formula	space group	case	functional	remark	result
LaLuF6	P2/m, monoclinic	hafnium incorporated on the lanthanum sublattice (HfLa), 1 in 4	r2SCAN	-	net spin magnetic moment per cell 1 μB
zinc-blende CdSe	F-43m	neutral Cd-on-Se antisite, 32-atom cell	PBEsol	doubtful: the moment doesn't fit the electron count, so bands are partly filled on this k-mesh	net spin magnetic moment per cell 1.249 μB; maximum local spin moment 0.090 μB
ordered CuAl0.5Ga0.5O2	P-3m1, trigonal	neutral aluminum vacancy (VAl), 32-atom cell	PBEsol	-	net spin magnetic moment per cell 3 μB; maximum local spin moment 0.236 μB
w-AlN	-	germanium incorporated on the nitrogen sublattice (GeN), under +2.4% of biaxial strain in the (0001) plane, 1 in 24	r2SCAN+D3(BJ)-ATM	-	net spin magnetic moment per cell 1 μB; maximum local spin moment 0.166 μB
Ge2SSe3	C2	P substituting for Se (site 1 of 2), under +2% of biaxial strain in the (100) plane ({001} on the underlying tetragonal axes), 1 in 18	PBE	-	net spin magnetic moment per cell 1 μB; maximum local spin moment 0.284 μB
kyanite (Al2SiO5)	P-1, triclinic	neutral silicon vacancy (VSi) (site 1 of 2), 32-atom cell	AM05	-	net spin magnetic moment per cell 4 μB; maximum local spin moment 0.740 μB
MgHgZn3S5	Cm	neutral Zn vacancy (site 2 of 3), 30-atom cell	PBE	doubtful: the moment doesn't fit the electron count, so bands are partly filled on this k-mesh	net spin magnetic moment per cell 1.568 μB; maximum local spin moment 0.229 μB
Mg2GeO4	Fd-3m, cubic	neutral magnesium vacancy (VMg), 28-atom cell	MS2	-	net spin magnetic moment per cell 2 μB; maximum local spin moment 0.346 μB
NaAgCl2	P3m1, trigonal	cadmium incorporated on the sodium sublattice (CdNa) (site 2 of 3), 16.7% Cd	r2SCAN	doubtful: the moment doesn't fit the electron count, so bands are partly filled on this k-mesh	net spin magnetic moment per cell 0.612 μB; maximum local spin moment 0.228 μB
ordered Sn0.5Si0.5C	P3m1, trigonal	tantalum incorporated on the tin sublattice (TaSn) (site 2 of 3), 1 in 9	PBE	doubtful	net spin magnetic moment per cell 0.250 μB; maximum local spin moment 0.118 μB
YNbO4	P2/c, monoclinic	calcium incorporated on the yttrium sublattice (CaY), 1 in 4	r2SCAN	-	net spin magnetic moment per cell 0.996 μB; maximum local spin moment 0.072 μB
ordered Cd0.5Zn0.5Te	P3m1, trigonal	manganese incorporated on the zinc sublattice (MnZn), 1 in 9	HSE06	-	net spin magnetic moment per cell 5 μB; maximum local spin moment 4.474 μB
Ba2ZrSnO6	P4/mmm, tetragonal	neutral oxygen vacancy (VO) (next to 2 Zr), 30-atom cell	PBEsol	doubtful: the moment doesn't fit the electron count, so bands are partly filled on this k-mesh	net spin magnetic moment per cell 0.588 μB; maximum local spin moment 0.043 μB
ordered MoS1.75Se0.25	P3m1, trigonal	bromine incorporated on the sulfur sublattice (BrS) (site 5 of 7), 3.57% Br	PBE	doubtful	net spin magnetic moment per cell 0.161 μB; maximum local spin moment 0.040 μB
ordered LiCl0.75Br0.25	C2/m, monoclinic	neutral lithium vacancy (VLi) (next to 1 Br and 5 Cl), under +3% of biaxial strain in the (001) plane ({311} on the underlying cubic axes), 32-atom cell	PBEsol	doubtful: the moment doesn't fit the electron count, so bands are partly filled on this k-mesh	net spin magnetic moment per cell 0.631 μB; maximum local spin moment 0.111 μB
LuSH	P4/nmm, tetragonal	neutral sulfur vacancy (VS), 24-atom cell	PBE	doubtful	net spin magnetic moment per cell 0.149 μB; maximum local spin moment 0.004 μB
Sr2HfZrO6	I4/m	N substituting for O (6-fold site), 1 in 24	r2SCAN	-	net spin magnetic moment per cell 1 μB; maximum local spin moment 0.582 μB
ordered Sc0.5In0.5N	Pmm2, orthorhombic	carbon incorporated on the nitrogen sublattice (CN) (site 5 of 6), 16.7% C	LDA (VWN)	doubtful	net spin magnetic moment per cell 0.045 μB; maximum local spin moment 0.021 μB
SnTiS4	P-3m1	As substituting for S (next to 3 Ti), 6.25% As	LDA	doubtful	net spin magnetic moment per cell 0.000 μB; maximum local spin moment 0.000 μB
HfWO5	C2	neutral O vacancy (next to 2 W), 28-atom cell	PBEsol	doubtful: the cell isn't fully relaxed	net spin magnetic moment per cell 0.839 μB; maximum local spin moment 0.394 μB
ordered MgSe0.75S0.25	Pm-3m, cubic	chlorine incorporated on the sulfur sublattice (ClS), 1 in 4	HSE06	doubtful	net spin magnetic moment per cell 0.000 μB; maximum local spin moment 0.000 μB
CdI2-type MgCl2	-	neutral chlorine vacancy (VCl), under +1% of biaxial strain in the (0001) plane, 72-atom cell	r2SCAN+D4	-	net spin magnetic moment per cell 1 μB; maximum local spin moment 0.041 μB
WO3	Pm-3m, cubic	neutral copper interstitial defect (Cu_i), 32-atom cell	PBEsol	doubtful	net spin magnetic moment per cell 0.002 μB; maximum local spin moment 0.000 μB
rhombohedral GaF3	-	mercury incorporated on the gallium sublattice (HgGa), 1 in 8	mBJ	-	net spin magnetic moment per cell 1 μB; maximum local spin moment 0.278 μB